Calculated properties

compound	system	theory	remark	result
polar orthorhombic (Pca21) Hf0.5Zr0.5O2 with Y on 6.25% of the cation sites and P on 6.25% of the cation sites	stress-free, one quasi-random Hf14Zr14Y2P2O64 cell, single domain, axis 1 the long one and 3 along the polarization as counted from fluorite	r2SCAN+rVV10	not checked against measurements	e31 -1.23 C/m2; e32 -1.51 C/m2; e15 0.00 C/m2; e24 0.72 C/m2
amorphous In-Ga oxide (In:Ga = 3:1)	O atom (bonded to 4 In; 3.45 Å from the defect) at an O vacancy (charge 0; the missing O was bonded to 3 In; nearest metals In at 1.6 Å, In at 2.2 Å, In at 2.6 Å, In at 2.8 Å and Ga at 3.0 Å)	LAK on r2SCAN geometries	such values missed their lab check; a learned potential made the glass	¹⁷O quadrupolar coupling constant C_Q -1.16 MHz
polar orthorhombic (Pca21) Hf0.75Zr0.25O2 with Si on 6.25% of the cation sites	stress-free, one quasi-random Hf23Zr7Si2O64 cell, single domain, axis 1 the long one and 3 along the polarization as counted from fluorite	r2SCAN meta-GGA	not checked against measurements	elastic constant C44 84 GPa; elastic constant C55 30 GPa; elastic constant C66 95 GPa
heavily vanadium-doped SiGe (F-43m, 1.5×10²¹ dopant atoms/cm³ on 6.25% of the germanium sites)	ordered alloy, periodic array of neutral dopants, at the undoped r2SCAN lattice, no spin-orbit coupling	TASK on r2SCAN geometries	not checked against measurements	mean energy of the majority-spin V d level in the valence band above the valence band edge -0.79 eV; bottom of the majority-spin V d level in the valence band (above the valence band edge) -2.03 eV; highest energy of the majority-spin V d-derived level in the valence band, above the VBM -0.20 eV; majority-spin V d-level occupancy in the VB 99 %; share on V of the majority-spin V d level in the valence band 53 %